compound	space group	case	theory	result
tetragonal Pd5ZnSe	P4/mmm, tetragonal	-	HSE	density of states within about 0.2 eV of the Fermi energy 0.192 states/eV per atom
LaIr2B2N	I4/mmm	-	r²SCAN	density of states within about 0.2 eV of the Fermi energy 0.164 states/eV per atom
tetragonal Ti5MoCo4	P4/mmm, tetragonal	+1.5% biaxial strain in (110), no Poisson relaxation	rMS-RPBEl	density of states within about 0.2 eV of the Fermi energy 1.044 states/eV per atom
tetragonal ScCoFeGe2	I-4m2, tetragonal	-1.5% (001) biaxial strain	r2SCAN+rVV10	density of states within about 0.2 eV of the Fermi energy 0.575 states/eV per atom; E_strain 5.648 meV per atom; mean in-plane stress (negative in compression) -3.945 GPa